First-principles data

Crystal, Symmetry, Functional, Result
Sr2Pt, Fm-3m, DFT-r2SCAN, real part of the relative permittivity at 633 nm -11; imaginary dielectric function ε2(633 nm) 14
Ca3Ag2Zn9, Immm, DFT-r2SCAN, dNN(Zn–Zn) 2.57 Å; NN Ag–Zn separation 2.67 Å; NN Ca–Zn separation 3.06 Å
Rb2Ni3S4, P63/mmc, r2SCAN + SOC, SOC-induced valence-band spin splitting 0.00 meV; valence-band spin-splitting strength αv 0.00 eV Å; conduction-band spin splitting 0.00 meV; linear spin-splitting coefficient of the conduction band 0.00 eV Å
BaYCuFeO5, P4mm, r2SCAN+U, shear modulus G 65.0 GPa; tensile modulus 166 GPa; Poisson's coefficient ν 0.28; calculated density 6.10 g/cc; bulk modulus 105 GPa; A^U 1.3
MnAuS2, R-3m, DFT-r2SCAN, formation energy from the elements -0.61 eV/atom
Ca2Zn2Sn3, Cmcm, DFT-r2SCAN, dNN(Zn–Zn) 2.66 Å; NN Zn–Sn separation 2.70 Å; NN Ca–Sn separation 3.27 Å; NN Ca–Zn separation 3.28 Å
YNb2Mn9, C2/m, DFT-r2SCAN, dNN(Mn–Mn) 2.44 Å; NN Nb–Mn separation 2.87 Å; NN Y–Mn separation 2.95 Å
Sr6ScGa(BO3)6, R-3, DFT-HSE06, theoretical Eg^dir 6.83 eV; theoretical band gap with SOC 6.73 eV
FrBiCdCl6, P312, r2SCAN+rVV10, Fr-site Vzz -11.7 ×10²¹ V/m²; EFG asymmetry parameter η at the Fr site 0.00; Bi-site Vzz 0.74 ×10²¹ V/m²; EFG asymmetry parameter η at the Bi site 0.00; magnitude of e²qQ/h at the Bi site 7.59 MHz; highest NQR transition frequency for Bi 1.27 MHz
KBaUBr6, P-31c, r2SCAN+U, net magnetization 0.33 μB/atom
CsHg4I, F-43m, DFT-r2SCAN, convex hull distance ΔE_hull 89 meV atom⁻¹; cohesion energy 1.14 eV/atom; calculated density 8.18 g/cc; formation enthalpy with spin-orbit coupling -0.465 eV/atom
Ag4Al7, Cm, DFT-r2SCAN, (ρλ)_max (worst transport axis) 12.1 ×10⁻¹⁶ Ω m²